{"compound": "intermetallic MnPt5", "space_group": "C2/m, #12", "method": "PBEsol", "lattice constant a [Å]": 4.765, "lattice constant b [Å]": 8.288, "lattice constant c [Å]": 4.747}
{"compound": "Ga3AlN3P", "space_group": "R3m, #160", "system": "arsenic substituting for nitrogen (AsN), 1 of 12 replaced", "method": "r²SCAN", "lattice constant a [Å]": 6.757, "lattice constant c [Å]": 8.334, "mean distance from the doped site to its 4 nearest neighbours [Å]": 2.367, "change in volume per atom [%]": 4.460}
{"compound": "intermetallic Y2MnGa3", "space_group": "P63/mmc, #194", "system": "copper substituting for manganese (CuMn), x_Cu = 16.7%", "method": "r²SCAN", "lattice constant a [Å]": 5.571, "lattice constant c [Å]": 8.593, "mean distance from the doped site to its 6 nearest neighbours [Å]": 2.673, "change in volume per atom [%]": -0.787}
{"compound": "intermetallic W5MoIr5Cu", "space_group": "Pm, #6", "method": "r²SCAN", "lattice constant a [Å]": 5.559, "lattice constant b [Å]": 4.436, "lattice constant c [Å]": 7.294}